Calculations on Ag3(PF6)Te in #148 with r2SCAN yield a volume of 15.9 Å³/atom.